{"formula": "In3Te", "sg": "R-3m", "case": "(11-20) surface, 6.2 Å film", "xc": "DFT (LDA)", "remark": "doubtful: it includes the strain energy of another functional's geometry", "surface energy [J/m2]": 0.42}
{"formula": "BaF4Mg", "sg": "Cmc2_1, orthorhombic", "case": "(010) slab, 14.6 Å thick", "xc": "BEEF-vdW", "remark": "doubtful: it includes the strain energy of another functional's geometry", "surface energy [J/m2]": 0.39}
{"formula": "AgCu2Mg", "sg": "I4/mmm, tetragonal", "case": "(100) slab, 5.8 Å thick", "xc": "r2SCAN+SOC", "surface energy [J/m2]": 1.17}
{"formula": "Cr5Rh", "sg": "P4/mmm, tetragonal", "case": "(110) slab, 8.0 Å thick", "xc": "DFT-PBEsol", "remark": "doubtful", "surface energy [J/m2]": 3.12}